DFT results

wurtzite AlN in P63mc, vacancy of N next to interstitial H by r2SCAN meta-GGA (remark: the atom fills the vacancy) -> pair binding energy (energy cost of separating the pair) for V_N⁺ + H_i⁺ ⇌ (V_N–H_i)²⁺ 1.50 eV
A-type La2O3, (V_La + Al_La) complex by HSE06 hybrid DFT (remark: the host may rearrange around Al_La–v_La(0); Al_La–v_La can rearrange into a lower defect; the host may rearrange around v_La(0)) -> pair binding energy (energy cost of separating the pair) for Fermi level at the host's own trapped hole's level 0.06 eV, pair binding energy (energy cost of separating the pair) for neutral defects 0.49 eV
beta-Ga2O3, (Li_Ga + Be_Ga) complex by PBE0 (remark: the host may rearrange around Be_Ga–Li_Ga(+2)) -> pair binding energy (energy cost of separating the pair) for Be_Ga⁺ + Li_Ga⁺ ⇌ (Be_Ga–Li_Ga)²⁺ 0.58 eV
GaSb (gallium antimonide), (V_Ga + Si_Sb) complex by r2SCAN meta-GGA (remark: Si_Sb–v_Ga can rearrange into a lower defect) -> pair binding energy (energy cost of separating the pair) for Si_Sb⁻ + V_Ga²⁻ ⇌ (Si_Sb–V_Ga)³⁻ -0.68 eV
HfZrO4 in Pc, Ga on Hf's site next to Mg on Hf's site, an ordered alloy by HSE06 hybrid DFT (remark: the host may rearrange around Ga_Hf–Mg_Hf(+1); the host may rearrange around Mg_Hf(+1); a lower state of Mg_Hf(+1) may be missing) -> pair binding energy (energy cost of separating the pair) for Ga_Hf⁰ + Mg_Hf⁺ ⇌ (Ga_Hf–Mg_Hf)⁺ 1.04 eV
monoclinic HfO2, (Si_Hf + Ca_Hf) complex by r2SCAN meta-GGA (remark: the host may rearrange around Ca_Hf–Si_Hf(+1); a lower state of Ca_Hf–Si_Hf(+1) may be missing; the host may rearrange around Ca_Hf(0)) -> pair binding energy (energy cost of separating the pair) for Ca_Hf⁰ + Si_Hf⁺ ⇌ (Ca_Hf–Si_Hf)⁺ 1.23 eV
rutile GeO2 in P42/mnm, Al on Ge's site next to Ga on Ge's site by r2SCAN meta-GGA -> pair binding energy (energy cost of separating the pair) for Al_Ge⁻ + Ga_Ge⁻ ⇌ (Al_Ge–Ga_Ge)²⁻ -0.36 eV
GaAs (gallium arsenide), (Li_i + Be_Ga) complex by HSE06 hybrid DFT -> pair binding energy (energy cost of separating the pair) for Be_Ga⁻ + Li_i⁺ ⇌ (Be_Ga–Li_i)⁰ 0.32 eV